{"compound": "CoCu2", "space_group": "P-3m1", "method": "PBEsol", "DOS near E_F (about ±0.2 eV) [states/eV per atom]": 0.778, "average Fermi velocity [10⁵ m/s]": 3.924, "spin polarization near the Fermi level [%]": -54.79, "largest local magnetic moment (spin contribution) [Bohr magnetons]": 1.495, "E_MCA (positive: easy axis, negative: easy plane) [meV per atom]": 0.017, "volumetric magnetocrystalline anisotropy K_mc (positive for easy axis, negative for easy plane) [MJ/m³]": 0.253}
{"compound": "PtPdSi2", "space_group": "R3m", "method": "LDA (VWN)", "DOS near E_F (about ±0.2 eV) [states/eV per atom]": 0.472, "average Fermi velocity [10⁵ m/s]": 4.405}
{"compound": "Al₃Cu₂", "space_group": "P3̄m1", "method": "WC", "DOS near E_F (about ±0.2 eV) [states/eV per atom]": 0.261}
{"compound": "ordered Sn₀.₅Ge₀.₁₂₅Si₀.₃₇₅", "space_group": "P3m1", "system": "at a pressure of 3 GPa", "method": "r²SCAN", "DOS near E_F (about ±0.2 eV) [states/eV per atom]": 0.227}
{"compound": "SnIn₂Au₄Ca", "space_group": "R3̄m", "method": "HSE06", "DOS near E_F (about ±0.2 eV) [states/eV per atom]": 0.322}
{"compound": "In₂Ga₂Co₃", "space_group": "R3̄m", "system": "(101̄0) plane strained biaxially by +1.5%", "method": "PBEsol", "DOS near E_F (about ±0.2 eV) [states/eV per atom]": 0.868, "strain energy [meV per atom]": 4.505, "avg. in-plane stress (+ = tension) [GPa]": 3.368}
{"compound": "Li₄Au₄Pt", "space_group": "I4/mmm", "method": "PBEsol", "DOS near E_F (about ±0.2 eV) [states/eV per atom]": 0.249}
{"compound": "Pd₇Hf", "space_group": "Fm3̄m", "system": "at a pressure of 6 GPa", "method": "revTPSS", "DOS near E_F (about ±0.2 eV) [states/eV per atom]": 0.876}
{"compound": "InRh₂U₂", "space_group": "P4/mbm", "method": "r²SCAN", "DOS near E_F (about ±0.2 eV) [states/eV per atom]": 1.256, "spin polarization near the Fermi level [%]": 50.82, "largest local magnetic moment (spin contribution) [Bohr magnetons]": 1.968}
{"compound": "BaIr2Ga5", "space_group": "Immm", "system": "+1.5% shear strain between [001] and [100]", "method": "vdW-DF-C09", "DOS near E_F (about ±0.2 eV) [states/eV per atom]": 0.417}
{"compound": "AlGa₆Hg", "space_group": "P4/mmm", "system": "at a pressure of 10 GPa", "method": "LDA", "remark": "doubtful", "DOS near E_F (about ±0.2 eV) [states/eV per atom]": 0.301}
{"compound": "AlMo₄Ti₅", "space_group": "P4/mmm", "method": "r²SCAN", "DOS near E_F (about ±0.2 eV) [states/eV per atom]": 1.284}
{"compound": "AgNi", "space_group": "Pmma", "method": "PBEsol", "DOS near E_F (about ±0.2 eV) [states/eV per atom]": 1.401, "spin polarization near the Fermi level [%]": -58.16, "Voigt–Reuss–Hill shear modulus [GPa]": 39.20, "Young's modulus (Voigt–Reuss–Hill average) [GPa]": 108.5, "largest local magnetic moment (spin contribution) [Bohr magnetons]": 0.283, "ν_H": 0.385}
{"compound": "Pt₃Mo", "space_group": "Pm3̄m", "method": "MN15-L", "DOS near E_F (about ±0.2 eV) [states/eV per atom]": 0.712, "average Fermi velocity [10⁵ m/s]": 3.808, "spin polarization near the Fermi level [%]": 70.42, "largest local magnetic moment (spin contribution) [Bohr magnetons]": 2.039}
{"compound": "In₂Ni₅Co", "space_group": "I4/mmm", "method": "AM05", "DOS near E_F (about ±0.2 eV) [states/eV per atom]": 1.125, "spin polarization near the Fermi level [%]": -67.89, "largest local magnetic moment (spin contribution) [Bohr magnetons]": 1.350}
{"compound": "PdNiRh₄Zr₂", "space_group": "Cmmm", "method": "MS0", "DOS near E_F (about ±0.2 eV) [states/eV per atom]": 0.788}
{"compound": "ZrTi5C4", "space_group": "P3m1", "method": "rev-vdW-DF2", "DOS near E_F (about ±0.2 eV) [states/eV per atom]": 0.326}
{"compound": "CuMgSTe", "space_group": "P4/mmm", "system": "at a pressure of 1.5 GPa", "method": "PBEsol", "DOS near E_F (about ±0.2 eV) [states/eV per atom]": 0.411, "average Fermi velocity [10⁵ m/s]": 5.350}
{"compound": "Al₃PdRh₂Hf₃", "space_group": "P6̄2m", "method": "PBEsol", "DOS near E_F (about ±0.2 eV) [states/eV per atom]": 0.467}
{"compound": "L10 RhTi", "method": "HSE06", "DOS near E_F (about ±0.2 eV) [states/eV per atom]": 0.735, "average Fermi velocity [10⁵ m/s]": 5.661}
{"compound": "Ni₇Hf", "space_group": "P6̄m2", "method": "PBEsol", "DOS near E_F (about ±0.2 eV) [states/eV per atom]": 1.537, "spin polarization near the Fermi level [%]": -45.11, "Voigt–Reuss–Hill shear modulus [GPa]": 72.02, "Young's modulus (Voigt–Reuss–Hill average) [GPa]": 193.8, "elastic constant C11 [GPa]": 305.1, "elastic constant C12 [GPa]": 169.3}
{"compound": "CPb₃", "space_group": "Pmmn", "method": "PBEsol", "DOS near E_F (about ±0.2 eV) [states/eV per atom]": 0.443}
{"compound": "CuRh₂Zr", "space_group": "I4/mmm", "method": "PBEsol", "DOS near E_F (about ±0.2 eV) [states/eV per atom]": 0.915, "average Fermi velocity [10⁵ m/s]": 2.579}
{"compound": "Al₂Ru₂Ce₂C", "space_group": "C2/m", "system": "-1.5% strain along [100], no Poisson relaxation", "method": "PBEsol", "DOS near E_F (about ±0.2 eV) [states/eV per atom]": 1.723, "spin polarization near the Fermi level [%]": 42.96, "largest local magnetic moment (spin contribution) [Bohr magnetons]": 0.341, "strain energy [meV per atom]": 1.377, "axial stress under uniaxial loading (tensile positive) [GPa]": -1.834}